cubic Y2O3, N substitutional on O neighboring a Ge substitutional on Y (N_O–Ge_Y), charge +3, spin 1/2, on the Y site with 6 O at a mean 2.28 Å, about C1 symmetry, nucleus: Ge with 4 O at 1.85 to 1.94 Å and 1 N at 1.90 Å, part of the defect, 1.9 Å from the atom with the most spin by hybrid DFT (HSE06) => quadrupole coupling eQVzz/h of ⁷³Ge -10.9 MHz, field-gradient asymmetry η 0.42, net spin on the atom (in its Voronoi cell) -0.005 electrons, net s spin on the atom (in its PAW sphere) -0.007 electrons, net p spin on the atom (in its PAW sphere) -0.009 electrons, net d spin on the atom (in its PAW sphere) 0.003 electrons
argutite (GeO2), O-site vacancy neighboring a Ga substitutional on Ge (V_O–Ga_Ge), charge 0, spin 1/2, about Cs symmetry, nucleus: Ge with 6 O at 1.88 to 1.90 Å, 3.41 Å from the atom with the most spin by r2SCAN on HSE06 geometries (remark: this charge is never the stable one) => quadrupole coupling eQVzz/h of ⁷³Ge 12.4 MHz, net spin on the atom (in its Voronoi cell) 0.018 electrons
β-Si3N4 (#176), Ge substitutional on Si neighboring a Ge substitutional on Si (Ge_Si–Ge_Si), charge -1, spin 1/2, about C1 symmetry, nucleus: Ge with 4 N at 1.87 to 1.93 Å, part of the defect and with the most spin by hybrid DFT (HSE06) (remark: this charge is never the stable one; the sign means little, as η is near 1) => quadrupole coupling eQVzz/h of ⁷³Ge 25.2 MHz, field-gradient asymmetry η 1